DFT results

Q: What does vdW-DF give for the (100) surface of Co6Pd in I4/mmm (3.8 Å film) (remark: doubtful: it includes the strain energy of another functional's geometry)?
A: The specific surface energy is 2.17 J/m^2.

Q: What does optPBE-vdW give for the (110) facet of Al<sub>2</sub>PdPt<sub>2</sub>Zr<sub>3</sub>Mg in Amm2 (3.5 Å thin film) (remark: doubtful: it includes the strain energy of another functional's geometry)?
A: The specific surface energy is 1.72 J/m^2.

Q: What does PET-MAD-S 1.6 (machine-learned potential) give for the (110) surface of La3AuGa2 in P4/mmm (7.9 Å film)?
A: The specific surface energy is 0.84 J/m^2.

Task: estimate the r2SCAN+D3(BJ)-ATM result for the (100) facet of ScAsS in P4/nmm (7.3 Å thin film).
Answer: specific surface energy 0.82 J/m^2

Task: estimate the HSEsol result for the (11-20) surface of AuInSb in P3m1 (6.1 Å film) (remark: doubtful: it includes the strain energy of another functional's geometry).
Answer: specific surface energy 0.58 J/m^2

Task: estimate the hybrid DFT (HSE06) result for the (110) facet of SrSiAs<sub>2</sub> in I-42d (12.6 Å thin film).
Answer: specific surface energy 0.53 J/m^2

Q: What does PET-OMat-S (machine-learned potential) give for the (10-10) facet of AuPdPt<sub>2</sub>Mg<sub>4</sub> in R-3m (6.5 Å thin film)?
A: The specific surface energy is 1.21 J/m^2.

Q: What does HISS give for the (010) facet of InCuY<sub>4</sub> in P2<sub>1</sub>/m (10.4 Å thin film) (remark: doubtful: it includes the strain energy of another functional's geometry)?
A: The specific surface energy is 1.22 J/m^2.